Calculated properties

amorphous Si3N4 with 4.3 NH2 and 4.3 NH per nm², reaction C5H7O2* + H2O → Hacac + OH* at a full inhibitor layer of acetylacetone (enol) (bound by Hacac + NH2* → C5H7O2* + NH3; 3.4 per nm²), 1.16 nm² cell, gas at 10 Pa; transition-state theory on r2SCAN+rVV10 (remark: this method missed its lab check on layers' densities and losses; a higher saddle may lie on the way; its edge-sharing tetrahedra may be unusually reactive; one patch of a glass that a learned potential made; the slab has a lower form); Ea(from adsorbed state, 250 °C) in the Arrhenius rate law: 0.80 eV; log₁₀ of the Arrhenius prefactor for the surface reaction starting from the adsorbed state, in s⁻¹, at 250 °C: 10.8; common logarithm of the forward reaction rate coefficient (per second, from the adsorbed state) at 250 °C: 3.1; log10 of the rate constant of the reverse reaction in s⁻¹ at 250 °C: -1.8; log10 of the probability of reaction per gas-surface collision at 250 °C: -9.4
amorphous Al2O3 with 7.2 OH per nm², reaction MoCl5 → MoCl4* + Cl* at a full inhibitor layer of benzotriazole (bound by benzotriazole + OH* → C6H4N3* + H2O; 3.6 per nm²), less one molecule per cell,, 1.11 nm² cell, gas at 10 Pa; transition-state theory on rev-vdW-DF2//r2SCAN+rVV10 (remark: not checked against measurements; an unconfirmed saddle; one patch of a glass that a learned potential made; the slab has a lower form; with estimated vibrations); Ea(from adsorbed state, 400 °C) in the Arrhenius rate law: 1.08 eV; common logarithm of the forward reaction rate coefficient (per second, from the adsorbed state) at 400 °C: 5.1; log10 of the forward turnover frequency in s⁻¹ at 400 °C, neglecting the reverse reaction: 0.1
Mo (110), bare, reaction MoOCl4 → MoOCl3* + Cl* at a full inhibitor layer of butanethiol (bound by BuSH → C4H9S* + ½ H2; 5.9 per nm²), less one molecule per cell,, supercell area 1.54 nm², p_gas = 10 Pa; transition-state theory on rev-vdW-DF2//r2SCAN+rVV10 (remark: not checked against measurements; an unconfirmed saddle; its electronic state is in doubt; the inhibitors move aside, over an unknown barrier; with estimated vibrations); Ea(from adsorbed state, 400 °C) in the Arrhenius rate law: 0.12 eV; common logarithm of the forward reaction rate coefficient (per second, from the adsorbed state) at 400 °C: 12.3; log10 of the forward turnover frequency in s⁻¹ at 400 °C, neglecting the reverse reaction: 4.1
Cu(100), with half a layer of Cl in fourfold hollows (c(2×2)), reaction SiMe3(NMe2) → C5H14NSi* + H* (by C-H scission, on the surface's metal atoms; SiMe3(NMe2) = (dimethylamino)trimethylsilane), supercell area 1.01 nm², p_gas = 10 Pa; transition-state theory on rev-vdW-DF2//r2SCAN+rVV10 (remark: this method missed its lab check on sticking probabilities); Ea(from adsorbed state, 250 °C) in the Arrhenius rate law: 1.40 eV; common logarithm of the forward reaction rate coefficient (per second, from the adsorbed state) at 250 °C: -2.2; log10 of the rate constant of the reverse reaction in s⁻¹ at 250 °C: 5.3; log10 of the probability of reaction per gas-surface collision at 250 °C: -14.7
bare TiN(100) surface, reaction TiCl4 → TiCl3* + Cl* at a full inhibitor layer of acetic acid (bound by AcOH → C2H3O2* + ½ H2; 5.6 per nm²), less one molecule per cell,, supercell area 1.78 nm², p_gas = 10 Pa; transition-state theory on r2SCAN+rVV10 (remark: not checked against measurements; from a constrained structure, not a true saddle; with estimated vibrations); Ea(from adsorbed state, 250 °C) in the Arrhenius rate law: 0.49 eV; log₁₀ of the Arrhenius prefactor for the surface reaction starting from the adsorbed state, in s⁻¹, at 250 °C: 13.1; common logarithm of the forward reaction rate coefficient (per second, from the adsorbed state) at 250 °C: 8.3; log10 of the rate constant of the reverse reaction in s⁻¹ at 250 °C: 11.1; log10 of the forward turnover frequency in s⁻¹ at 250 °C, neglecting the reverse reaction: 4.2
amorphous SiO2 with 4.1 OH per nm², reaction O-H* + Hf(NMe2)4 → O-Hf(NMe2)3* + HNMe2 (Hf(NMe2)4 = tetrakis(dimethylamido)hafnium) at a full inhibitor layer of bis(dimethylamino)dimethylsilane (bound by SiMe2(NMe2)2 + H* → SiC4H12N* + C2H7N; 2.1 per nm²), less one molecule per cell,, 1.45 nm² cell, gas at 10 Pa; transition-state theory on ωB97M-V//r2SCAN+rVV10 (remark: not checked against measurements; from a constrained structure, not a true saddle; one patch of a glass that a learned potential made; the reference layer relaxed to a lower form; the slab has a lower form; with estimated vibrations); Ea(from adsorbed state, 250 °C) in the Arrhenius rate law: 0.14 eV; common logarithm of the forward reaction rate coefficient (per second, from the adsorbed state) at 250 °C: 8.5; log10 of the rate constant of the reverse reaction in s⁻¹ at 250 °C: -0.7; log10 of the probability of reaction per gas-surface collision at 250 °C: -3.2
clean silicon (100) surface with p(2×2) ordering of buckled dimers, reaction SiH3Me → SiH2Me* + H* (SiH3Me = methylsilane), supercell area 1.18 nm², p_gas = 10 Pa; transition-state theory on optB88-vdW//r2SCAN+rVV10 (remark: r2SCAN+rVV10 missed its lab check on sticking probabilities; a lower path may exist); Ea(from adsorbed state, 250 °C) in the Arrhenius rate law: 0.39 eV; common logarithm of the forward reaction rate coefficient (per second, from the adsorbed state) at 250 °C: 8.5; log10 of the rate constant of the reverse reaction in s⁻¹ at 250 °C: -6.5; log10 of the probability of reaction per gas-surface collision at 250 °C: -2.1
amorphous HfO₂ with 6.7×10¹⁴ OH/cm², reaction C4H10N* + H2O → BuNH2 + OH* at a full inhibitor layer of butylamine (bound by BuNH2 + OH* → C4H10N* + H2O; 4.2 per nm²), supercell area 1.19 nm², p_gas = 10 Pa; transition-state theory on optB88-vdW//r2SCAN+rVV10 (remark: r2SCAN+rVV10 missed its lab check on layers' densities and losses; a higher saddle may lie on the way; a lower path may exist; an unconfirmed saddle; one patch of a glass that a learned potential made; with estimated vibrations); Ea(from adsorbed state, 250 °C) in the Arrhenius rate law: 1.06 eV; common logarithm of the forward reaction rate coefficient (per second, from the adsorbed state) at 250 °C: 5.5; log10 of the rate constant of the reverse reaction in s⁻¹ at 250 °C: 7.3; log10 of the probability of reaction per gas-surface collision at 250 °C: -4.4